- Hf5ZrC6 (hafnium zirconium carbide) (space group C2/m), (10-1) surface: r2SCAN vacuum work function 4.1 eV
- antifluorite Li2Se, (111) surface: r2SCAN+rVV10 ionization potential (IP) 4.7 eV